Computed values

Crystal, Case, Theory, Remark, Result
"metal-insulator-metal stack (amorphous HfO2, TiN(001) electrodes, O excess of 5.2 atoms/nm²)", "Al on Hf's site (3.1 Å into the amorphous HfO2 from the electrode's outer plane; nearest its centre are Al at 0.0 Å, O at 1.8 Å and O at 1.8 Å) in a stack", PBEsol on r2SCAN geometries, "atoms' shifts narrowly missed their lab check; one small model of the interface; the stack has a lower, rebuilt form; includes a wider rearrangement of the stack", "initial-state Hf 4f binding-energy shift caused by the defect (one atom 3.5 Å from the defect's centre, the lower in value of 2 sorts there) -0.24 eV; initial-state Hf 4f binding-energy shift caused by the defect (one atom 3.5 Å from the defect's centre, the higher in value of 2 sorts there) 0.07 eV"
interface model of monoclinic HfO2(001) on a-SiO2, "O vacancy (charge +1; spin moment 1 μB; 1.5 Å into the monoclinic HfO2 from the interface; nearest its centre are Hf at 2.2 Å, Hf at 2.2 Å and O at 2.4 Å) in a stack", PBEsol on HSE06 geometries, atoms' shifts narrowly missed their lab check; one small model of the interface, initial-state Hf 4f binding-energy shift caused by the defect (one atom 3.9 Å from the defect's centre) 0.23 eV